Q: What does r²SCAN+rVV10 give for GaN(10-10):OH,H (one OH per top Ga, one H per top N) with 4.1 OH nm⁻² → Cl (0.99 nm² cell)?
A: The N_broken (back bonds, per cell) is 0.

Q: What does r²SCAN+rVV10 give for hydroxylated monoclinic ZrO2(001), with 7.5 bridging OH per nm², after replacing 5.6 OH per nm² by F (1.07 nm² cell)?
A: The N_broken (back bonds, per cell) is 0.

Task: estimate the r²SCAN+rVV10 result for β-Si3N4(0001) with 6.0 OH and 6.0 NH per nm², after adsorbing 4.0 HF per nm² (1.50 nm² cell) (remark: a rebuilt layer, which a real surface needn't reach; the starting surface has a lower form).
Answer: N_broken (back bonds, per cell) 12